Calculated properties

β-ZrF4(100) with one added ZrF4 unit, reaction Zr* + 4 F* + 3 HCl(g) → ZrFCl3(g) + 3 HF(g) at the added Zr atom (originally bonded to 6 F), 1.54 nm² cell | rev-vdW-DF2//r2SCAN+rVV10 (remark: r2SCAN+rVV10 missed its lab check on which materials etch) | energy of the overall reaction per atom removed 2.01 eV
amorphous HfO2 with 6.7 F/nm², reaction Hf* + 4 F* + 2 Hhfac(g) → Hf vacancy + HfF2(hfac)2(g) + 2 HF(g) at a top Hf atom (originally bonded to 5 F and 1 O), lateral cell area of 1.19 nm² | RPBE//r2SCAN+rVV10 (remark: r2SCAN+rVV10 missed its lab check on which materials etch; one patch of a glass that a learned potential made; the surface is metastable, as it has a lower form) | energy of the overall reaction per atom removed 1.84 eV
F-terminated α-Al2O3(0001) (10.2 F/nm²), reaction Al* + 3 F* + 3 C2H6(g) → Al vacancy + Al(C2H5)3(g) + 3 HF(g) at a top Al atom (originally bonded to 3 F and 3 O), with surface reconstruction, 1.37 nm² surface cell | HSE06-D3(BJ)//r2SCAN+rVV10 (remark: r2SCAN+rVV10 missed its lab check on which materials etch; the starting site has a lower form; the surface has many rebuilt forms, and lower ones may exist) | energy of the overall reaction per atom removed 10.41 eV
bulk crystalline ScF3 in Pm-3m, etch reaction ScF3(s) + H(Me2amd)(g) → ScF2(Me2amd)(g) + HF(g) (Me2amd = N,N'-dimethylacetamidinate) | r2SCAN+rVV10 | energy of the overall reaction per atom removed 3.66 eV
CaF2(111), reaction Ca* + 2 F* + HBr(g) → Ca vacancy + CaFBr(g) + HF(g) at a top Ca atom (originally bonded to 7 F), 1.52 nm² cell | HSE06-D3(BJ)//r2SCAN+rVV10 (remark: r2SCAN+rVV10 missed its lab check on which materials etch) | energy of the overall reaction per atom removed 5.99 eV
bulk crystalline AlF3 in R-3c, etch reaction AlF3(s) + Hacac(g) → AlF2(acac)(g) + HF(g) | HSE06-D3(BJ)//r2SCAN+rVV10 (remark: only r2SCAN+rVV10 has a lab check's verdict) | energy of the overall reaction per atom removed 1.94 eV
(-111) face of β-ZrF4, reaction Zr* + 4 F* + NH3(g) → Zr vacancy + ZrF4(NH3)(g) at a top Zr atom (originally bonded to 6 F), lateral cell area of 1.80 nm² | RPBE//r2SCAN+rVV10 (remark: not checked against measurements) | energy of the overall reaction per atom removed -0.16 eV
bulk crystalline SnF4 in I4/mmm, etch reaction SnF4(s) + HI(g) → SnF3I(g) + HF(g) | ωB97M-V//r2SCAN+rVV10 (remark: only r2SCAN+rVV10 has a lab check's verdict) | energy of the overall reaction per atom removed 1.20 eV
fluorinated ZnO(10-10) in the wurtzite structure, 11.9×10¹⁴ F/cm², reaction Zn* + 2 F* + 2 CH3OH(g) → Zn vacancy + Zn(OCH3)2(g) + 2 HF(g) at a top Zn atom (originally bonded to 4 F and 1 O), lateral cell area of 1.34 nm² | rev-vdW-DF2//r2SCAN+rVV10 (remark: r2SCAN+rVV10 missed its lab check on which materials etch; the surface is metastable, as it has a lower form) | energy of the overall reaction per atom removed 2.93 eV
bulk GaF3 in R-3c, etch reaction GaF3(s) + 2 Hhfac(g) → GaF(hfac)2(g) + 2 HF(g) | rev-vdW-DF2//r2SCAN+rVV10 (remark: only r2SCAN+rVV10 has a lab check's verdict) | energy of the overall reaction per atom removed 1.43 eV
fluorinated m-ZrO2(-111) with 18.0 F/nm², reaction Zr* + 4 F* + 2 C2H6(g) → Zr vacancy + ZrF2(C2H5)2(g) + 2 HF(g) at a top Zr atom (originally bonded to already come out onto the surface, 6.4 Å from its site, and has 6 F), with surface reconstruction, 1.33 nm² surface cell | RPBE//r2SCAN+rVV10 (remark: r2SCAN+rVV10 missed its lab check on which materials etch; the surface has many rebuilt forms, and lower ones may exist; the surface is metastable, as it has a lower form) | energy of the overall reaction per atom removed 5.99 eV
ZnF2(110) with one added ZnF2 unit, reaction Zn* + 2 F* + 2 SiCl4(g) → ZnCl2(g) + 2 SiFCl3(g) at the added Zn atom (originally bonded to 5 F), 1.65 nm² cell | rev-vdW-DF2//r2SCAN+rVV10 (remark: r2SCAN+rVV10 missed its lab check on which materials etch) | energy of the overall reaction per atom removed -0.38 eV